DFT results

formula; system; theory; remark; result
freestanding (101)-oriented nonpolar Pbcn Hf0.5Zr0.5O2 thin film with a thickness of 12 cation layers; indexed on a 4.9 × 5.7 × 5.2 Å cell, Hf and Zr in alternate planes, bare; one-shot HSE06 on r2SCAN+rVV10 orbitals and geometries; not checked against measurements; "surface energy γ (mean of both faces) 1.5 J/m2; E − E(bulk monoclinic P21/c) 408.1 meV per cation; bulk energy of the parent phase with respect to monoclinic P21/c bulk 82.2 meV per cation"
free-standing (-111) slab of monoclinic (P21/c) ZrO2 with 5 cation layers; with 1 HF taken up on each face per 44 Å² cell; PBEsol on r2SCAN+rVV10 geometries; not checked against measurements; "surface energy γ (mean of both faces, relative to the crystal and free HF at 0 K) 0.4 J/m2; energy with respect to the bulk monoclinic (P21/c) phase and isolated HF at 0 K 121.0 meV per cation; mean HF uptake energy per molecule, relative to the adsorbate-free film (negative if downhill) -1.788 eV"